Within r2SCAN, ζ-V₄C₃ is found to have a formation energy of -0.6 eV atom⁻¹.
KCu₂VS₄ (No. 40) was studied in HSE06, where its computed lowest direct bandgap equals 2.17 eV.
Within r2SCAN, Ni₉Sn (No. 123) is found to have a volume of 11 Å3/atom.
Mn₂FeSi (No. 119) was studied in r2SCAN, where its largest site-resolved magnetic moment equals 3.18 μ_B, its spontaneous magnetization equals 0.30 T, its abs((N_↑ − N_↓)/(N_↑ + N_↓)) at EF equals 18 % and its energy advantage of parallel spin alignment over the best alternative arrangement equals -136 meV per magnetic atom.
Within r2SCAN, Nb₄Hg (No. 166) is found to have a ρ of 10.25 g/cc, a ΔE vs. competing phases of 193 meV/atom, a cohesive energy of 5.05 eV atom⁻¹ and a total density of states (TDOS) at EF of 0.98 per eV per atom.
Within r2SCAN, U₃Si₂ (triuranium disilicide) (No. 127) is found to have a volume of 22 Å3/atom.
Within r2SCAN, BaTaSe₃ (No. 194) is found to have a ρ of 6.91 g/cc, a ΔE vs. competing phases of 4 meV/atom, a cohesive energy of 5.04 eV atom⁻¹ and a total density of states (TDOS) at EF of 0.26 per eV per atom.
Within r²SCAN+rVV10, TlInBr₂ (No. 166) is found to have a ρ of 5.59 g/cc, a ΔE vs. competing phases of 55 meV/atom and a cohesive energy of 2.78 eV atom⁻¹.